Computed values

compound & symmetry & method & result \\
\hline
C$_{36}$H$_{28}$N$_2$NiO$_2$ & No. 2 & r²SCAN+rVV10 & hole mass (along c) 3.3 m_e; hole mass (at 14° from b) 20 m_e \\
C3H7CdNO6 & Pna21 & r²SCAN+rVV10 & hole mass (along a) 26 m_e; hole mass (along c) 32 m_e; hole mass (along b) 36 m_e \\
C$_{28}$H$_{22}$N$_4$ & No. 2 & r²SCAN+rVV10 & hole mass (at 12° from [1−11]) 2.2 m_e; hole mass (at 16° from [11−1]) 6.7 m_e; hole mass (at 22° from [011]) 47 m_e \\
NiRh2F11 & Iba2 & r²SCAN+U+rVV10 & hole mass (along a) 6.0 m_e; hole mass (along c) 20 m_e \\
Br$_5$Ho$_4$Ru & No. 134 & r²SCAN+rVV10 & hole mass (in the ab plane) 1.8 m_e; hole mass (along c) 1.6 m_e \\
Br$_5$CdKZn & No. 15 & r²SCAN+rVV10 & hole mass (along c) 1.6 m_e; hole mass (along b) 5.7 m_e; hole mass (normal to the bc plane) 8.8 m_e \\
K2WO4 & C2/m & DFT-r2SCAN & hole mass (at 24° from [101]) 3.2 m_e; hole mass (at 6° from [10−1]) 3.9 m_e; hole mass (along b) 5.6 m_e \\
Ag$_5$F$_{12}$In$_2$ & No. 12 & DFT-r2SCAN & hole mass (at 3° from the normal to the bc plane) 2.5 m_e; hole mass (at 3° from c) 49 m_e \\